Calculated properties

At the r2SCAN level, a metal with a share of the trapped electrons at an O vacancy (charge 0) in amorphous oxide of Ga and Zn in the atomic ratio 1:1 (remark: such values missed their lab check; a learned potential made the glass) shows an absolute ⁷¹Ga C_Q (highest of 10 sites where that metal is Ga) of 37.7 MHz and a 1σ width of the distribution of ⁷¹Ga quadrupolar coupling magnitudes C_Q over 10 sites where that atom is gallium of 7.2 MHz.

According to DD-PBE0 on HSE06 geometries, the N_Si–Au_Si center in Si (charge -1, spin 1/2, about Cs symmetry, nucleus: Si with 4 Si at 2.35 to 2.37 Å, 3.78 Å from the atom with the most spin, mean of 2 alike) has an atomic spin population (Voronoi partitioning) of 0.045 electrons.

According to r2SCAN, an O atom (bonded to 4 Ga; 2.77 Å from the defect) at interstitial H (charge -1; as a hydroxyl; nearest metals Ga at 2.5 Å, Ga at 2.5 Å, Ga at 2.6 Å, Ga at 2.7 Å and Ga at 2.7 Å) in glassy Ga2O3 (remark: not checked against measurements; a learned potential made the glass; metals trap two of the electrons, and in HSE06 such forms are almost never as stable as charge +1; includes a lasting rearrangement of the glass; without the cell's charged background, about 0.2 eV higher per unit of positive charge; with the core hole its sign may differ) has an initial-state chemical shift of the O 1s binding energy from its mean in the defect-free film of -0.06 eV and an initial-state contribution to the O 1s binding energy shift, referenced to the same atom with no defect present of -0.10 eV.

At the r²SCAN+rVV10 level, polar orthorhombic (Pca21) ZrO2 with Ga on 6.25% of the cation sites and compensating vacancies on 1.56% of the O sites (stress-free, one quasi-random Zr30Ga2O63 cell) (remark: not checked against measurements) shows an average high-frequency dielectric constant ε∞ of 4.98.

At the r2SCAN level, cubic Ir (Fm-3m) (under a constant hydrostatic pressure of 4 GPa, in tension along [111], other stresses relaxed, stress and strain counted from the hydrostatic state) (remark: past the first instability in r2SCAN) shows a length of the most stretched Ir–Ir bond at 10% tensile strain of 2.879 Å, a length of the most stretched Ir–Ir bond at 12.5% tensile strain of 2.923 Å, a length of the most stretched Ir–Ir bond at 15% tensile strain of 2.967 Å, a length of the most stretched Ir–Ir bond at 17.5% tensile strain of 3.012 Å, a length of the most stretched Ir–Ir bond at 20% tensile strain of 3.058 Å and a length of the most stretched Ir–Ir bond at 22.5% tensile strain of 3.104 Å.

At the r²SCAN+rVV10 level, Nd-doped tetragonal (P42/nmc) ZrO2 with Nd on 6.25% of cation sites and compensating vacancies on 1.56% of O sites (clamped to the polar phase's (001) plane at +2% biaxial strain, in its own lowest orientation, one quasi-random Zr30Nd2O63 cell) (remark: not checked against measurements; the tetragonal cell is distorted, and is tetragonal only on average) shows an average high-frequency dielectric constant ε∞ of 4.89.

At the r²SCAN+rVV10 level, EtOH adsorbed on bare α-quartz SiO2(0001), closed by siloxane bridges (coverage 0.70 per nm², intact) shows an E_def(surface) of 0.01 eV, a ΔE_def of the adsorbate of 0.00 eV, an interaction energy between the deformed adsorbate and the deformed surface of -0.32 eV and a nonlocal dispersion contribution to the adsorption energy of -0.16 eV.

According to harmonic transition-state theory on RPBE//rev-vdW-DF2, the reaction Ti(CH3)Cp2* → TiCp2* + CH3* on Si-terminated C54-TiSi2(111) (remark: no saddle, as the path falls straight to the products) has a log10 k_fwd (s⁻¹) at 200 °C of 8.2, a log10 k_fwd (s⁻¹) at 300 °C of 8.8, a log10 k_fwd (s⁻¹) at 400 °C of 9.3 and a 300 °C reverse rate constant per site at unit coverages, log10(k/s⁻¹) of 5.7.

According to transition-state theory on ωB97M-V//PBE0-D3(BJ), the gas-phase reaction Cu(dmap) + H2O → Cu(OH) + Hdmap (dmap: 1-dimethylamino-2-propoxo) (remark: not checked against measurements; the saddle lies below the separated products; unsure, as CCSD(T) disagrees; the reactants first form a complex; the barrier from the reactants' complex may be much higher) has a log10 of the pseudo-first-order rate constant in s⁻¹ at 100 Pa of co-reactant and 200 °C of 3.0, a log10 of the pseudo-first-order rate constant in s⁻¹ at 100 Pa of co-reactant and 300 °C of 3.8 and a log10 of the pseudo-first-order rate constant in s⁻¹ at 100 Pa of co-reactant and 400 °C of 4.4.

According to optB88-vdW//rev-vdW-DF2, CHCCHCHCC(ads) on Mo(110) (remark: the same calculation in rev-vdW-DF2 missed its lab check) has a formation energy (reference species: CH4(g), H2(g)) of 4.29 eV.

According to HSE06, a N_i center in AlN (charge 0, spin 1/2, about Cs symmetry, nucleus: N with 4 Al at 1.85 to 1.92 Å, 3.72 Å from the atom with the most spin, mean of 2 alike) has an isotropic hyperfine parameter A_iso of ¹⁴N of 3.71 MHz, a dipolar hyperfine coupling T of ¹⁴N (A∥ = A_iso + 2T) of 1.14 MHz, a CQ(¹⁴N) of -0.65 MHz, a ηQ of 0.32, an atomic spin population (Voronoi partitioning) of 0.019 electrons and a PAW-sphere s spin population of the atom of 0.001 electrons.

According to rev-vdW-DF2, the reaction Al(CH3CH(CH2)CH3)2(CH2CHCH2)* → Al(CH3CH(CH2)CH3)(CH2CHCH2)* + CH3CH(CH2)CH3* on Al/Ni-terminated NiAl(110) (remark: this method missed its lab check; the barrier may be far too high, as the path may not begin at the reactant's lowest pose) has a reaction barrier measured from the adsorbed reactant of 0.39 eV and a transition-state energy relative to the gas-phase reactant of -1.20 eV.

According to PBEsol, the band of the antisymmetric C-H stretch of CH3 bonded to C (2 modes per cell) at the reacting site after the step OH* + EtSH → SEt* + H2O on hydroxylated m-HfO2(-111) (2.3 terminal OH and 2.3 μ-OH per nm²) (1.3 nm² cell) (remark: such values missed their lab check in r2SCAN+rVV10; the product may have lower forms) has an intensity-weighted mean harmonic frequency of 3011 cm^-1.

According to HSE06, O vacancy in the vicinity of the a-InGaZnO4/a-SiO2 interface (3.0 Å into the amorphous SiO2 from interface 2, at a site bonded to 2 Si) (remark: one site in one model; one charge is only metastable; not converged with the cell's size; this method missed its lab check; includes rebonding) has a total mass-weighted displacement, +2/0 of 21.0 amu^½ Å.

According to LDA, wurtzite GaN doped with 8.33% Gd on the cation sites ((0001) film at +3% biaxial strain, one quasi-random Ga44Gd4N48 cell) (remark: not checked against measurements) has an electromechanical coupling coefficient k_t² of 6.7 %.

At the B2GP-PLYP-D3(BJ)//ωB97X-D3(BJ) level, the gas-phase dissociative electron attachment e⁻ + Te(tBu) → Te⁻ + tBu (remark: not checked against measurements) shows a thermodynamic energy threshold E_thr at 0 K of 0.15 eV.

According to HISS, interstitial H near the interface of nitrided SiO2 on 4H-SiC(11-20) (1.5 Å into the 4H-SiC from interface 2, bonded to 1 N at charge +1, bonded to 2 Si at charge -1, Fermi level at the VBM of 4H-SiC, against H2 molecules) (remark: one site in one model; its depth differs with its charge; not checked against measurements) has a formation energy of the defect with charge q = -1 of 4.75 eV.

At the harmonic transition-state theory on rev-vdW-DF2 level, the dissociation of adsorbed RuH2(PF3)4 into adsorbed RuH2(PF3)3 and PF3 on the Al-terminated RuAl(100) surface (remark: this method missed its lab check on barriers; only an estimate, as no saddle converged) shows a log10 k_fwd (s⁻¹) at 200 °C of 13.0, a log10 k_fwd (s⁻¹) at 300 °C of 13.1, a log10 k_fwd (s⁻¹) at 400 °C of 13.1 and a log10 of the reactive sticking probability at 300 °C of -0.1.

According to B3LYP-D4/C-PCM, the first transition state in the aqueous cleavage of the Si-B bond of SiH2(OH)-BH3⁻ (a cluster model of boron-doped silicon) by HF (3 further explicit waters, etchant at 1 mol/L, direct path with no adduct; at this point: H transfer) has a silicon–boron separation along the bond to the leaving group of 2.002 Å and an unsigned wavenumber of the imaginary mode of 543 cm^-1.

At the TASK on r²SCAN+rVV10 geometries level, a shorted capacitor of polar (Pca21) ZrO2 (111) between W(111) electrodes (6 cation planes thick, bcc W strained to fit the film, abrupt single-domain model, polarization counted from cubic fluorite) (remark: not checked against measurements; the electrode is strained by up to 7.2%) shows an electric field across the film thickness (negative when opposing the polarisation) of 1.1 MV/cm.

According to RPBE//rev-vdW-DF2, the reaction Ru(chd)(CO)3* → Ru(cyclo[CH2CHCHCHCHCH])(CO)3* + H* on Ru(0001) precovered with 10.1 O per nm² (1.59 nm² cell, chd: 1,3-cyclohexadiene) (remark: the top lies below the separated reactants or products) has an activation energy of the reverse reaction from the separately adsorbed products of -0.28 eV and a transition-state energy relative to the gas-phase reactant of 0.94 eV.

At the HSE06 level, an interstitial O2 molecule in a-InGaZnO of composition In:Ga:Zn = 2:1:3 (mean over sites beside voids) (remark: a learned potential made the glass; not checked against measurements, and a related check on crystals missed) shows a trap depth Ec − Et (0/−2) of 0.69 eV, a trap depth Ec − Et (0/−1) of 0.76 eV and a trap depth Ec − Et (−1/−2) of 0.62 eV.

According to RPBE, a 2-atom Ti cluster on the bare (001) surface of tetragonal, β-Mo2N-type W2N (lowest form found, unreacted with the surface) (remark: the same calculation in r2SCAN+rVV10 missed its lab check; rests on an intact structure that is metastable against reacting with the surface; the surface is metastable, as it has a lower form) has a −E_form per atom of the adsorbed cluster, relative to isolated adatoms (positive = stable) of 0.11 eV, a dissociation energy for loss of one atom as an isolated adatom of 0.21 eV, an E_f/atom, referenced to the bulk metal of 0.34 eV and a mean adsorption energy per atom relative to free atoms (positive = exothermic) of 4.47 eV.

At the r²SCAN+rVV10 level, RuCp2 adsorbed on bare Cu2O(111) (coverage 0.81 per nm², intact) shows an adsorbate net charge from Bader analysis of 0.06 e and a vacuum level shift upon adsorption of -0.96 eV.

At the rev-vdW-DF2 level, the sublimation 1/2 Zn2(C7H14NS2)4(s) → ZnC14H28N2S4(g) (C7H14NS2 has SMILES CCCCCCNC(=S)[S-]) (molecular crystal, space group P-1, 1 formula unit per primitive cell) (remark: this method missed its lab check on differences between like compounds; this functional's sublimation energies depend on the pseudopotentials) shows a ΔE_sub (static, no vibrations) of 223.1 kJ/mol and an estimated sublimation enthalpy ΔH_sub at 298 K (static ΔE_sub − 2RT) of 218.1 kJ/mol.

At the rev-vdW-DF2 level, COOH* → CO2* + H* on the Si-terminated tetragonal WSi2(112) surface shows a length of the breaking O-H bond in the transition state of 1.27 Å, an absolute value of the transition-state imaginary frequency, frozen slab of 1208 cm^-1, a net Bader charge on the adsorbate in the activated complex of -1.09 e and a zero-point energy correction to the forward activation energy of -0.15 eV.

According to a collision-limit estimate on ωB97M-V//PBE0-D3(BJ), the gas-phase reaction TaO(OH)3 → TaO(OH)2 + OH (remark: not checked against measurements) has an upper-limit estimate of log10(k∞ / s⁻¹) at T = 200 °C of -39.3, an upper-limit estimate of log10(k∞ / s⁻¹) at T = 300 °C of -29.2 and an upper-limit estimate of log10(k∞ / s⁻¹) at T = 400 °C of -22.2.

According to B2GP-PLYP-D3(BJ)//ωB97X-D3(BJ), the gas-phase dissociative electron attachment e⁻ + AsH2(NHtBu) → AsH(NHtBu) + H⁻ (remark: not checked against measurements) has a thermodynamic energy threshold E_thr at 0 K of 2.24 eV.

According to r2SCAN, an O atom (bonded to 1 In, 1 Ga and 1 Zn; 2.59 Å from the defect) at an O vacancy (charge 0; the missing O was bonded to 2 Ga and 2 Zn; nearest metals Ga at 1.5 Å, Ga at 1.6 Å, Zn at 2.5 Å, Zn at 3.3 Å and Zn at 3.6 Å) in a-InGaZnO4 at a low density of 5.24 g/cm³ (remark: such values missed their lab check; a learned potential made the glass) has a C_Q (e²qQ/h) of ¹⁷O of 5.42 MHz and an asymmetry parameter η of the electric field gradient tensor of 0.46.

At the PBEsol on r²SCAN+rVV10 geometries level, a short-circuited Pt(111)/wurtzite Zn0.67Mg0.33O(0001)/Pt(111) capacitor (8 cation planes thick, ordered alloy with zigzag chains of the rarer cation, fcc Pt strained to fit the film, abrupt single-domain model) (remark: the same calculation in r2SCAN+rVV10 missed its lab check; a band edge may be pinned at the Fermi level; includes any change in the interface's bonding) shows an electron barrier change ΔΦn upon polarization switching (away from the electrode minus toward it) of -0.56 eV.

According to r2SCAN, Cr diffusion in fcc Au (bulk) (remark: this method missed its lab check) has a migration energy of the Cr–vacancy pair on Au sites of 0.82 eV.

According to r2SCAN, an O atom (bonded to 3 In; 3.00 Å from the defect) at an O vacancy holding one H (charge +1; as H on metal; the missing O was bonded to 3 In; nearest metals In at 2.0 Å, In at 2.2 Å, In at 2.5 Å, In at 3.2 Å and In at 3.7 Å) in glassy In2O3 (remark: not checked against measurements; a learned potential made the glass; without the cell's charged background, about 0.2 eV higher per unit of positive charge; with the core hole its sign may differ) has an initial-state chemical shift of the O 1s binding energy from its mean in the defect-free film of -0.20 eV and an initial-state contribution to the O 1s binding energy shift, referenced to the same atom with no defect present of -0.06 eV.